Calculated properties

[CCSD(T)//ωB97X-D3(BJ)] gaseous ZrFCl, name: chlorofluorozirconium (remark: not checked against measurements): adiabatic IP = 7.23 eV, vertical electron affinity (VEA) = 1.30 eV
[ωB97M-V//ωB97X-D3(BJ)] gaseous Co(MeCp)H, name: hydrido(methylcyclopentadienyl)cobalt (remark: not checked against measurements): adiabatic IE with rearrangement upon ionization = 7.26 eV, vertical electron affinity (VEA) = 0.81 eV, adiabatic electron affinity = 1.03 eV, vertical detachment energy (VDE) of the anion = 1.01 eV
[PBE0-D3(BJ)//ωB97X-D3(BJ)] gaseous ZnClBr, name: bromochlorozinc (remark: not checked against measurements): adiabatic IP = 10.81 eV, vertical electron affinity (VEA) = 0.39 eV, adiabatic electron affinity = 1.20 eV, vertical detachment energy (VDE) of the anion = 2.39 eV
[r2SCAN-D4//ωB97X-D3(BJ)] gaseous AlFBr, name: bromofluoroaluminium: adiabatic IP = 8.17 eV
[B2GP-PLYP-D3(BJ)//ωB97X-D3(BJ)] gaseous SnCl2(OEt), name: dichloro(ethoxo)tin (remark: not checked against measurements; the ion is at best metastable): adiabatic IP = 8.17 eV
[CCSD(T)//ωB97X-D3(BJ)] gaseous TiBr2, name: titanium dibromide (remark: not checked against measurements): adiabatic IP = 8.00 eV, vertical electron affinity (VEA) = 1.39 eV
[CCSD(T)//ωB97X-D3(BJ)] gaseous Rh(SiH3), name: (silyl)rhodium (remark: not checked against measurements): adiabatic IE with rearrangement upon ionization = 7.24 eV, vertical electron affinity (VEA) = 1.45 eV, adiabatic electron affinity = 1.58 eV, vertical detachment energy (VDE) of the anion = 1.68 eV
[ωB97M-V//ωB97X-D3(BJ)] gaseous PdCl(PMe3), name: chloro(trimethylphosphine)palladium (remark: not checked against measurements): adiabatic IP = 7.24 eV
[PBE0-D3(BJ)//ωB97X-D3(BJ)] gaseous NbH2, name: niobium dihydride (remark: not checked against measurements): adiabatic IE with rearrangement upon ionization = 7.07 eV, vertical electron affinity (VEA) = 0.97 eV, adiabatic electron affinity = 1.05 eV, vertical detachment energy (VDE) of the anion = 1.11 eV
[r2SCAN-D4//ωB97X-D3(BJ)] gaseous GaMe2Ph, name: dimethyl(phenyl)gallium (remark: not checked against measurements): adiabatic IP = 8.17 eV, adiabatic electron affinity = 0.25 eV, vertical detachment energy (VDE) of the anion = 0.98 eV
[B2GP-PLYP-D3(BJ)//ωB97X-D3(BJ)] gaseous Ru(CO)3(NMe3), name: tricarbonyl(trimethylamine)ruthenium (remark: not checked against measurements): adiabatic IP = 7.00 eV, vertical electron affinity (VEA) = 0.36 eV, adiabatic electron affinity = 0.80 eV, vertical detachment energy (VDE) of the anion = 1.47 eV
[ωB97M-V//ωB97X-D3(BJ)] gaseous CH3P(O)OH (remark: not checked against measurements): adiabatic IP = 7.46 eV
[ωB97M-V//ωB97X-D3(BJ)] gaseous GeH(GeH3), name: (germyl)hydridogermanium (remark: not checked against measurements): adiabatic IP = 8.15 eV, vertical electron affinity (VEA) = 1.41 eV, adiabatic electron affinity = 1.55 eV, vertical detachment energy (VDE) of the anion = 1.61 eV
[r2SCAN-D4//ωB97X-D3(BJ)] gaseous Mn(MeCp)(CO), name: carbonyl(methylcyclopentadienyl)manganese: adiabatic IP = 6.33 eV
[ωB97M-V//ωB97X-D3(BJ)] gaseous HfF3(py), name: trifluoro(pyridine)hafnium (remark: not checked against measurements): adiabatic IP = 5.54 eV
[ωB97M-V//ωB97X-D3(BJ)] gaseous CoF2(NH2), name: amidodifluorocobalt (remark: not checked against measurements; a ground state's spin is unsure): adiabatic IP = 10.11 eV
[B2GP-PLYP-D3(BJ)//ωB97X-D3(BJ)] gaseous Ni(OMe)2, name: dimethoxonickel (remark: not checked against measurements; a ground state's spin is unsure): adiabatic IP = 9.45 eV
[ωB97M-V//ωB97X-D3(BJ)] gaseous NHI, name: hydridoiodonitrogen (remark: not checked against measurements; a ground state's spin is unsure): adiabatic IP = 9.57 eV
[ωB97M-V//ωB97X-D3(BJ)] gaseous Re(NMe2), name: (dimethylamido)rhenium (remark: not checked against measurements; a ground state's spin is unsure): adiabatic IP = 6.95 eV
[r2SCAN-D4//ωB97X-D3(BJ)] gaseous AlMeCl, name: chloro(methyl)aluminium: adiabatic IP = 7.06 eV
[CCSD(T)//ωB97X-D3(BJ)] gaseous BiMe2, name: dimethylbismuth: adiabatic IP = 7.14 eV
[ωB97M-V//ωB97X-D3(BJ)] gaseous B(tBu)Cl, name: (tert-butyl)chloroboron (remark: not checked against measurements): adiabatic IP = 6.26 eV
[CCSD(T)//ωB97X-D3(BJ)] gaseous CoCp(CO)2, name: dicarbonyl(cyclopentadienyl)cobalt (remark: a large triples correction): adiabatic IP = 7.37 eV
[PBE0-D3(BJ)//ωB97X-D3(BJ)] gaseous TiCl3(OiPr), name: trichloro(isopropoxo)titanium (remark: not checked against measurements; the ion is at best metastable): adiabatic IP = 10.01 eV